Computed values

formula & symmetry & system & functional & remark & result \\
\hline
third transition state in the aqueous cleavage of the Si-N bond of Si(OSiH3)(NH2)2-NHSiH3 (a cluster model of silicon oxynitride) by OH⁻ with N(CH3)4⁺ & - & 3 further explicit waters, etchant at 1 mol/L, its parts already together, associative path; at this point: Si-N breaks & B3LYP-D4/C-PCM & - & Si-N distance (bond to the leaving group) 2.542 Å; magnitude of the imaginary frequency 110 cm-1 \\
(101) face of alpha-cristobalite SiO2 carrying 4.9 hydroxyls per square nanometre as single silanols & - & Ge atom (in GeH3O3; bonded to 2 H and O, and to O of the surface) of the adsorbed product of the step O-GeH3* + O3 → O-GeH2(OOOH)* (earlier: Ge2H6 binds at O-H and loses GeH3 as GeH4; GeH3 = germyl), surface coverage 0.61 nm⁻² & PBEsol ΔSCF on r²SCAN+rVV10 geometries & not checked against measurements; a 3p hole stands in for the 3d one; the product may have lower forms & core-level Ge 3d5/2 binding-energy shift (relative to Ge bonded to 3 H and Ge in gaseous Ge2H6) 1.14 eV \\
bare (100) face of TiN & - & surface Ti atom (bonded to H and 5 N; 0.1 Å above the adsorbate-free surface's top heavy atom) beside the adsorbed product of the step N2H4 → NHNH2* + H* (N2H4 dissociates at a bond to H), surface coverage 0.86 nm⁻² & r²SCAN ΔSCF on r²SCAN+rVV10 geometries & its lab check passed, but had no case like this; the program warned about the relaxation's electronic state; the product may have lower forms & core-level Ti 2p3/2 binding-energy shift (relative to the substrate's own line) 0.30 eV; initial-state part of the Ti 2p3/2 shift (relative to the substrate's own line) 0.24 eV; final-state (screening) part of the Ti 2p3/2 shift (relative to the substrate's own line) 0.06 eV \\
zircon-type hafnium(IV) silicate & - & Cu replacing Si & hybrid DFT (HSE06) & this method missed its lab check & highest stable charge 1 e; lowest stable charge -3 e \\
(100) surface of MgO, initially bare, where 2.8 O per nm² are each replaced by 2 F & - & recoil ejection of F from the surface, 17.41 eV F recoil perpendicular to and away from the surface, site 2.01 Å below the outermost atom, 4 F–Mg surface bonds, cell area 1.41 nm², 0 K, one run & r²SCAN molecular dynamics & - & rise of the F (at 37.01 fs) 3.51 Å; rise of the F (at 44.47 fs) 4.00 Å; rise of the F (at 53.44 fs) 4.55 Å; rise of the F (at 61.58 fs) 5.02 Å \\
hydroxylated Al2O3(0001) of the α phase, with 15.3 bridging OH groups per nm² & - & reaction O-H* + BEt3 → O-BEt2* + C2H6 (first ligand exchange), in-plane supercell area of 1.37 nm² & r²SCAN+rVV10 & - & highest occupied level of the slab (before the step, relative to vacuum) -5.57 eV; lowest unoccupied level of the slab (before the step, relative to vacuum) -0.60 eV \\
gas-phase dissociative electron attachment e⁻ + Ru(vtms)(CO)4 → Ru(vtms)(CO)3⁻ (rearranged) + CO & - & vtms: vinyltrimethylsilane & r²SCAN-D4//ωB97X-D3(BJ) & not checked against measurements & thermochemical threshold energy at 0 K -0.50 eV \\
cleavage of hydrogen from surface-bound CH3CHCHC, with CH2CHCHC and H both staying adsorbed, on Ni2Al3(10-11) terminated by aluminum & - & - & harmonic transition-state theory on r²SCAN+rVV10//rev-vdW-DF2 & the same calculation in rev-vdW-DF2 missed its lab check on barriers & log10 of the forward rate constant in s⁻¹ (200 °C) 1.4; log10 of the forward rate constant in s⁻¹ (300 °C) 3.2; log10 of the forward rate constant in s⁻¹ (400 °C) 4.5; log10 of the backward rate constant in s⁻¹ (300 °C, per site at unit coverages) 0.0 \\
monoclinic HfO2 & P21/c & Zr on Hf's site next to interstitial Cu, charge 0, spin 1/2, about C1 symmetry, nucleus: O with 3 Hf at 2.12 to 2.22 Å and 1 Zr at 2.32 Å, 2.32 Å from the atom with the most spin & r²SCAN on HSE06 geometries & this charge is never the stable one; in a test radical the isotropic part was over 25% off the all-electron value & isotropic ¹⁷O hyperfine coupling a -14.7 MHz; axial ¹⁷O hyperfine coupling b (A∥ = a + 2b) -6.86 MHz \\
glassy InGaZnO4 & - & reaction Zn-O + CH3OH → Zn-OCH3 + H-O of one molecule with one Zn-O bond, for one 1.99 Å bond taken as typical, with O (coordinated to 3 Zn and 1 Ga, at 101°, 105° and 132° to the bond) displaced from the attacked Zn (5-fold coordinated by O) & rev-vdW-DF2 on r²SCAN+rVV10 geometries & the same calculation in r2SCAN+rVV10 missed its lab check on reaction energies; a learned potential made the glass; other bonds change too; the search is unsure in glasses with a metal & reaction energy (from the free gas and the empty glass, negative if favourable) 2.77 eV \\
clean β-Ga2O3(010) surface & - & surface O atom (bonded to H and 2 Ga; donating an H bond to O; 0.1 Å below the adsorbate-free surface's top heavy atom; one of 2 alike) beside reacted H2O2 (split into O2 (on Ga) and 2 × H (on O)), surface coverage 0.73 nm⁻² & HSE06 ΔSCF on r²SCAN+rVV10 geometries & its lab check passed, but had no case like this; the surface is metastable, as it has a lower form; other products may be lower & core-level O 1s binding energy (from the vacuum level of the adsorbate-free surface, calibrated to one measured line) 537.67 eV; core-level O 1s binding-energy shift (relative to the substrate's own line) 1.38 eV \\
interstitial H close to the interface of HfO2 on the Ga-terminated (001) surface of GaAs & - & 4.4 Å into the amorphous HfO2 from interface 2, the lower cation-terminated (001) face of GaAs against HfO2, bonded to 1 O at charge +1, bonded to 2 Hf at charge -1, Fermi level at the VBM of GaAs, against H2 molecules & HISS & one site in one model; not checked against measurements & formation energy (charge -1) 1.76 eV \\
amorphous In-Ga-Zn oxide (In:Ga:Zn = 1:4:1) & - & Ga atom (bonded to 6 O at 1.92 to 2.12 Å), defect-free, quenched sample 7 & HSE06 on r²SCAN geometries & such values missed their lab check; a learned potential made the glass; the sign means little, as η is near 1 & quadrupole coupling C_Q of ⁷¹Ga -9.6 MHz \\
Al(CH3)2* on Al/Rh-terminated RhAl(110) precovered with 5.9 Cl*/nm² & - & in-plane cell area 1.01 nm² & rev-vdW-DF2 & - & shortest bond from adsorbate Al to surface Rh 2.59 Å; shortest bond from adsorbate Al to surface Al 2.88 Å; shortest bond from adsorbate C to surface Rh 2.30 Å; longest Al-C bond length within the adsorbate 2.14 Å; longest C-H bond length within the adsorbate 1.11 Å \\
the reaction Ni(tmeda)Cl2* + AlI2* → Ni(tmeda)Cl* + AlClI2* on Al-terminated NiAl(100) & - & tmeda: tetramethylethylenediamine & harmonic transition-state theory on RPBE//rev-vdW-DF2 & an adsorbate has partly split; the barrier may be far too high, as the path may not begin at the reactant's lowest pose; only an estimate, as no saddle converged; further bonds break past the saddle & log10 of the forward rate constant in s⁻¹ (200 °C, per site at unit coverages) 6.0; log10 of the forward rate constant in s⁻¹ (300 °C, per site at unit coverages) 7.3; log10 of the forward rate constant in s⁻¹ (400 °C, per site at unit coverages) 8.2 \\
a-InZnO (In:Zn = 1:5) & - & Zn atom (bonded to 3 O and 1 H; to 4 O without the defect; 1.75 Å from the defect) at interstitial H (charge -1; as H on metal; nearest metals Zn at 1.7 Å, Zn at 1.7 Å, Zn at 1.7 Å, Zn at 3.3 Å and Zn at 3.4 Å) & LAK on r²SCAN geometries & such values missed their lab check; a learned potential made the glass; usually not the lowest form at this charge; the sign means little, as η is near 1 & quadrupole coupling C_Q of ⁶⁷Zn -19.4 MHz \\